First-principles data

| Formula | Symmetry | Functional | Atomic volume [A^3/atom] |
|---|---|---|---|
| Zr3Hf3Sc2N8 | Fmmm | DFT (PBEsol) | 11 |